{"compound": "orthorhombic PtRhGe2", "space_group": "#26", "method": "r2SCAN", "density of states at the Fermi energy including spin-orbit interaction [per eV per atom]": 0.16}